Task: estimate the DFT-r2SCAN result for CsCl-type ScRu (biaxial ε∥ = +1.5%, (001) plane).
Answer: theoretical E_gap 0.00 eV